Calculated properties

Q: What does r²SCAN with spin–orbit coupling give for strontium carbide-II (C2/c)?
A: The valence spin splitting is 0.00 meV, the valence spin splitting coefficient α is 0.00 eV Å, the conduction spin splitting is 0.00 meV and the conduction spin splitting coefficient α is 0.00 eV Å.

Q: What does r²SCAN with spin–orbit coupling give for C10H5Cl2NO2 (P-1)?
A: The valence spin splitting is 0.00 meV, the valence spin splitting coefficient α is 0.00 eV Å, the conduction spin splitting is 0.00 meV and the conduction spin splitting coefficient α is 0.00 eV Å.

Q: What does r²SCAN with spin–orbit coupling give for PdBa2Cl6 (P21/c)?
A: The valence spin splitting is 0.00 meV, the valence spin splitting coefficient α is 0.00 eV Å, the conduction spin splitting is 0.00 meV and the conduction spin splitting coefficient α is 0.00 eV Å.

Q: What does r²SCAN with spin–orbit coupling give for AgAsOS (P21)?
A: The valence spin splitting is 7 meV, the conduction spin splitting is 7 meV and the conduction spin splitting coefficient α is 0.13 eV Å.

Task: estimate the r²SCAN with spin–orbit coupling result for ZnCu2F8 (P4/mcc).
Answer: valence spin splitting 0.00 meV, valence spin splitting coefficient α 0.00 eV Å, conduction spin splitting 0.00 meV and conduction spin splitting coefficient α 0.00 eV Å

Task: estimate the r²SCAN with spin–orbit coupling result for RaSn2O2(OH)2 (P21/m).
Answer: valence spin splitting 0.00 meV, valence spin splitting coefficient α 0.00 eV Å, conduction spin splitting 0.00 meV and conduction spin splitting coefficient α 0.00 eV Å

Q: What does r²SCAN with spin–orbit coupling give for Zn2MgCs3F9 (P-3m1)?
A: The valence spin splitting is 0.00 meV, the valence spin splitting coefficient α is 0.00 eV Å, the conduction spin splitting is 0.00 meV and the conduction spin splitting coefficient α is 0.00 eV Å.

Task: estimate the r²SCAN with spin–orbit coupling result for Mg2BiLiNa2O6 (C2/m).
Answer: valence spin splitting 0.00 meV, valence spin splitting coefficient α 0.00 eV Å, conduction spin splitting 0.00 meV and conduction spin splitting coefficient α 0.00 eV Å

Task: estimate the r²SCAN with spin–orbit coupling result for Na2BiScO4 (P2/m).
Answer: valence spin splitting 0.00 meV, valence spin splitting coefficient α 0.00 eV Å, conduction spin splitting 0.00 meV and conduction spin splitting coefficient α 0.00 eV Å

Q: What does r²SCAN with spin–orbit coupling give for perovskite cesium cadmium fluoride?
A: The valence spin splitting is 0.00 meV, the valence spin splitting coefficient α is 0.00 eV Å, the conduction spin splitting is 0.00 meV and the conduction spin splitting coefficient α is 0.00 eV Å.

Q: What does r²SCAN with spin–orbit coupling give for CsCaAlF6 (Imma)?
A: The valence spin splitting is 0.00 meV, the valence spin splitting coefficient α is 0.00 eV Å, the conduction spin splitting is 0.00 meV and the conduction spin splitting coefficient α is 0.00 eV Å.

Task: estimate the r²SCAN with spin–orbit coupling result for CsBaSb (P4/nmm).
Answer: valence spin splitting 0.00 meV, valence spin splitting coefficient α 0.00 eV Å, conduction spin splitting 0.00 meV and conduction spin splitting coefficient α 0.00 eV Å

Q: What does r²SCAN with spin–orbit coupling give for C16H14N2O (P-1)?
A: The valence spin splitting is 0.00 meV, the valence spin splitting coefficient α is 0.00 eV Å, the conduction spin splitting is 0.00 meV and the conduction spin splitting coefficient α is 0.00 eV Å.

Q: What does r²SCAN with spin–orbit coupling give for BaSr2PbBr8 (Pmmm)?
A: The valence spin splitting is 0.00 meV, the valence spin splitting coefficient α is 0.00 eV Å, the conduction spin splitting is 0.00 meV and the conduction spin splitting coefficient α is 0.00 eV Å.

Q: What does r²SCAN with spin–orbit coupling give for Cs2SiCl5F (I4mm)?
A: The valence spin splitting is 0.00 meV and the conduction spin splitting is 0.00 meV.

Q: What does r²SCAN with spin–orbit coupling give for SnP4O12 (C2/c)?
A: The valence spin splitting is 0.00 meV, the valence spin splitting coefficient α is 0.00 eV Å, the conduction spin splitting is 0.00 meV and the conduction spin splitting coefficient α is 0.00 eV Å.